Simulation summary

According to LDA, rock-salt SnSb (Fm-3m) (+2% uniaxial strain along [111]) (remark: doubtful: the k-mesh, or the interpolation on it, may be too coarse) has an electronic density of states near the Fermi level (within about 0.2 eV) of 0.423 states/eV per atom and an average v_F of 14.02 10⁵ m/s.